DFT results

hafnium metal (Hf) in P63/mmc, No. 194, Fe diffusing by the vacancy mechanism, on Hf's site, paired with a vacancy of Hf; DFT-r2SCAN (remark: this method missed its lab check on differences between solutes); Ea for diffusion, equilibrium cv: 3.33 eV; extrinsic diffusion activation energy (fixed vacancy concentration): 0.81 eV
Ti2AlN in P63/mmc, No. 194, Cd diffusing by the vacancy mechanism, on Al's site, paired with a vacancy of Al; DFT-r2SCAN (remark: this method missed its lab check; diffusion in real samples may be far faster); Ea for diffusion, equilibrium cv, vs. bulk Al: 3.97 eV
iridium(IV) oxide (IrO2) in P42/mnm, No. 136, Ca diffusing by the vacancy mechanism, on Ir's site, paired with a vacancy of Ir, rich limits set by the pure elements or spontaneous vacancies, ignoring other compounds; PBEsol on r2SCAN geometries (remark: the same calculation in r2SCAN missed its lab check; a structure wasn't relaxed in its final electronic state; diffusion in real samples may be far faster); Q with thermal equilibrium vacancies (Ir-rich limit): 7.47 eV; Q with thermal equilibrium vacancies (O-rich limit): 4.81 eV
titanium (Ti) in P63/mmc, No. 194, Ir diffusing by the vacancy mechanism, on Ti's site, paired with a vacancy of Ti; DFT-r2SCAN (remark: this method missed its lab check on differences between solutes; a lower path may be missing); Ea for diffusion, equilibrium cv: 2.99 eV; extrinsic diffusion activation energy (fixed vacancy concentration): 0.65 eV
TaN in P-6m2, Zn migration by the vacancy mechanism, on N's site, paired with a vacancy of N, rich limits set by the pure elements or spontaneous vacancies, ignoring other compounds; DFT-r2SCAN (remark: this method missed its lab check; may not be converged with the cell's size; diffusion in real samples may be far faster); Q with thermal equilibrium vacancies (Ta-rich limit): 5.33 eV; Q with thermal equilibrium vacancies (N-rich limit): 7.98 eV
tantalum disilicide (TaSi2) in P6222, No. 180, La diffusing by the vacancy mechanism, on Si's site, paired with a vacancy of Si, rich limits set by the pure elements or spontaneous vacancies, ignoring other compounds; DFT-r2SCAN (remark: this method missed its lab check; diffusion in real samples may be far faster); Q with thermal equilibrium vacancies (Ta-rich limit): 1.20 eV; Q with thermal equilibrium vacancies (Si-rich limit): 1.89 eV
wolfram (W) in Pm-3n, No. 223, Au diffusing by the vacancy mechanism, on W's site, paired with a vacancy of W; PBEsol on r2SCAN geometries (remark: the same calculation in r2SCAN missed its lab check on differences between solutes); Ea for diffusion, equilibrium cv: 6.66 eV; extrinsic diffusion activation energy (fixed vacancy concentration): 2.91 eV
hafnium(III) nitride (HfN) in Fm-3m, No. 225, Pd diffusing by the vacancy mechanism, on Hf's site, paired with a vacancy of Hf, rich limits set by the pure elements or spontaneous vacancies, ignoring other compounds; RPBE on r2SCAN geometries (remark: the same calculation in r2SCAN missed its lab check; diffusion in real samples may be far faster); Q with thermal equilibrium vacancies (Hf-rich limit): 3.52 eV; Q with thermal equilibrium vacancies (N-rich limit): 2.76 eV
Os in P63/mmc, Re migration by the vacancy mechanism, on Os's site, paired with a vacancy of Os; RPBE on r2SCAN geometries (remark: the same calculation in r2SCAN missed its lab check on differences between solutes); Ea for diffusion, equilibrium cv: 6.11 eV; extrinsic diffusion activation energy (fixed vacancy concentration): 3.03 eV
ruthenium monoaluminide (RuAl) in Pm-3m, No. 221, Y diffusing by the vacancy mechanism, on Al's site, paired with a vacancy of Al, rich limits set by the pure elements or spontaneous vacancies, ignoring other compounds; RPBE on r2SCAN geometries (remark: the same calculation in r2SCAN missed its lab check; a structure wasn't relaxed in its final electronic state; an upper bound; the vacancy wasn't relaxed in its final electronic state; diffusion in real samples may be far faster); Q with thermal equilibrium vacancies (Ru-rich limit): 4.95 eV; Q with thermal equilibrium vacancies (Al-rich limit): 6.22 eV
Pd2Si in P-62m, Au migration by the vacancy mechanism, on Pd's site, paired with a vacancy of Pd, rich limits set by the pure elements or spontaneous vacancies, ignoring other compounds; PBEsol on r2SCAN geometries (remark: the same calculation in r2SCAN missed its lab check; diffusion in real samples may be far faster); Q with thermal equilibrium vacancies (Pd-rich limit): 2.79 eV; Q with thermal equilibrium vacancies (Si-rich limit): 1.65 eV
zirconium(IV) carbide (ZrC) in Fm-3m, No. 225, Os diffusing by the vacancy mechanism, on Zr's site, paired with a vacancy of Zr, rich limits set by the pure elements or spontaneous vacancies, ignoring other compounds; optB86b-vdW on r2SCAN geometries (remark: the same calculation in r2SCAN missed its lab check; a lower path may be missing; diffusion in real samples may be far faster); Q with thermal equilibrium vacancies (Zr-rich limit): 10.97 eV; Q with thermal equilibrium vacancies (C-rich limit): 9.78 eV